Calculated properties

At the r²SCAN-L level, Mg2Pb2ZnSe5 in Imm2 shows a me* of 0.61 m₀.